DFT results

| crystal | symmetry | system | theory | remark | result |
|---|---|---|---|---|---|
| In2GaAs3 | R3 | Si(Ga) (site 1 of 2), 1 of 4 replaced | DFT (PBEsol) | doubtful | substitutional energy 1.10 eV |
| Zr5TiSn2 | Pm | - | vdW-DF-cx | - | calculated band gap 0.00 eV |
| FeGa5 | I4/mcm | Co(Fe), 1 of 8 replaced | DFT (PBEsol) | - | near-Fermi-level density of states (DOS, window half-width ≈ 0.4 eV) 0.598 states/eV per atom; spin polarization near E_F -16.50 %; maximum local spin moment 0.610 Bohr magnetons |
| LaCoBN | P4/nmm | - | DFT (PBEsol) | - | lowest zone-center optical phonon frequency (negative if imaginary) 112.7 cm⁻¹ |
| Ru2NiCuAl2 | P4mm | V(Al)[0] (14-fold site), supercell size: 24 atoms, reference: pure elements | DFT (r2SCAN) | - | formation energy 4.04 eV |
| MgMn2F6(10-11) surface | R-3 | 9.2 Å thick | DFT (r2SCAN) | - | maximum local spin moment 4.332 Bohr magnetons |
| CaPd12Sn3 | P4/mmm | Au substituting for Pd (site 2 of 5), 4.17% Au | DFT (PBEsol) | - | near-Fermi-level density of states (DOS, window half-width ≈ 0.4 eV) 0.468 states/eV per atom |
| HfZrPdS6 | P1 | - | MS1 | doubtful | electron band mass 0.39 mₑ |
| Hf2SnS6 | - | two-dimensional crystal | DFT (PBEsol) | - | electron affinity (EA) 5.81 eV |
| Mg9Si5 | P63/m | - | AM05 | - | near-Fermi-level density of states (DOS, window half-width ≈ 0.4 eV) 0.131 states/eV per atom |
| La2AgZn4Ge3 | C222 | In(Ge) (4-fold site), 1 of 9 replaced | hybrid DFT (HSE06) | - | near-Fermi-level density of states (DOS, window half-width ≈ 0.4 eV) 0.234 states/eV per atom |
| CaMgGe | Pnma | (001) surface, 16.6 Å film | HSEsol+SOC | - | calculated minimum direct band gap 0.359 eV |
| Zr4Cu2Au2AlGa3 | Cmm2 | - | MACE-MPA-0 (machine-learned potential) | - | volume 19.6 Å³ per atom |
| Ba2LaTaO6 | R-3 | Lu(Ta), 1 of 4 replaced | optB88-vdW | doubtful: the moment doesn't fit the electron count, so bands are partly filled on this k-mesh | net magnetic moment of the simulation cell (spin only) 1.029 Bohr magnetons; maximum local spin moment 0.157 Bohr magnetons |
| Ga3AlAs3Sb | R3m | (11-20) surface, 6.1 Å film | hybrid DFT (HSE06) | - | γ_surf 0.67 J/m^2 |
| Sc4SeS3 | Cmmm | Br substituting for S (site 1 of 2), 1 in 12 | hybrid DFT (HSE06) | - | near-Fermi-level density of states (DOS, window half-width ≈ 0.4 eV) 0.391 states/eV per atom |
| La2AuZnSi2(11-20) surface | P-6m2 | 6.4 Å thick | r2SCAN+SOC | - | γ_surf 1.30 J/m^2 |
| MgCdS2(010) surface | Pmmn | 7.9 Å thick | MS2 | - | ionisation energy 5.46 eV |
| Ca3AuIn3Ge2 | P31m | V(Ge)[0], supercell size: 27 atoms, reference: pure elements | DFT (PBEsol) | - | formation energy 1.28 eV |
| Co2Pt2NiAl(110) surface | P4mm | 3.8 Å thick | DFT (LDA) | doubtful | spin polarization near E_F -62.21 % |
| AuBi2Sb | R-3m | - | DFT (PBEsol) | - | volume 27.7 Å³ per atom |
| Nb2WMo(110) surface | F-43m | 4.5 Å thick | DFT (LDA) | doubtful: it includes the strain energy of another functional's geometry | γ_surf 2.86 J/m^2 |
| Mg2Rh5NiB2 | P4/mbm | neutral Mg-on-Ni antisite, 40-atom cell | TASK | - | near-Fermi-level density of states (DOS, window half-width ≈ 0.4 eV) 0.458 states/eV per atom; spin polarization near E_F -29.30 %; net magnetic moment of the simulation cell (spin only) 4.114 Bohr magnetons; maximum local spin moment 0.996 Bohr magnetons |
| Y2Hf2N3 | C2/m | V(N)[0] (next to 3 Hf and 3 Y), 35 atoms per supercell | DFT (PBEsol) | - | near-Fermi-level density of states (DOS, window half-width ≈ 0.4 eV) 0.423 states/eV per atom |